Simulation summary

| Formula | Space group | Case | Functional | Remark | Result |
|---|---|---|---|---|---|
| InTe | - | sheet, +1% biaxial strain in its plane | GGA-PBE | - | ionization potential 5.38 eV |
| CuScCl4 | No. 10 | - | PET-OMAD-S+D3(BJ) (machine-learned potential) | - | ΔE_f -1.58 eV atom⁻¹ |
| β-HGaO2 | - | - | GGA-PBEsol | - | static relative permittivity 13.6 |
| TiVO4 | Cmmm | - | r²SCAN | doubtful: it includes the strain energy of another functional's geometry | ΔE_f -2.95 eV atom⁻¹ |
| LaMnGa2 | No. 123 | - | DFT-LDA | - | D(E) averaged from about 0.2 eV below to about 0.2 eV above E_F 0.997 states/eV per atom; spin polarization near the Fermi level -40.03 %; largest atomic spin magnetic moment 2.936 μ_B |
| Nb2W5 | No. 12 | uniaxial [100] strain of -1% | GGA-PBE | - | D(E) averaged from about 0.2 eV below to about 0.2 eV above E_F 0.420 states/eV per atom |
| NaScTi2O6 | P4/mmm | - | HSE | - | calculated bandgap 2.89 eV |
| Ga5ScN6 | R3 | - | MACE-MPA-0 (machine-learned potential) | - | lowest zone-centre optic mode frequency (negative when imaginary) 134.3 cm⁻¹ |
| LiH2N | No. 82 | - | HSE06@PBE | - | calculated bandgap 4.98 eV |
| Ga5AlN6 | No. 146 | - | WC | doubtful: it includes the strain energy of another functional's geometry | ΔE_f -0.66 eV atom⁻¹ |
| CoNi6Al | No. 123 | - | GGA-PBE | - | ΔE_f -0.20 eV atom⁻¹ |
| CuIn3As2Se2 | P-4m2 | -3% uniaxial strain along [110] | PET-MAD-S 1.6 (machine-learned potential) | - | E_strain 3.103 meV atom⁻¹; uniaxial stress σ (positive in tension) -1.179 GPa |